Simulation summary

Task: estimate the r2SCAN+rVV10 result for C8H4O4Sn (10-1) in C2, #5 (top layer O, then HO).
Answer: Δz of surface O (positive away from the slab center) -0.20 Å

Task: estimate the r2SCAN with HSE06 band edges result for a substitutional F impurity at the O site (F_{O}) in CaV2O6 in C2/m, #12 (Wyckoff position 4i (0.09, 0, 0.73)) (remark: further charges may be stable).
Answer: unpaired electron count at charge +1 0.00 and unpaired electron count at charge 0 1